revPBE gives ScInYGaN4 in P2/m (-0.8% uniaxial strain along [100]) a theoretical electronic band gap of 0.30 eV.

Measurements on HfSiO4 (amorphous) at ambient pressure find a band gap of 6.0 eV. HSE06@PBE predicts that HfSiO4 in I4_1md (at 15 GPa) has a theoretical electronic band gap of 5.41 eV.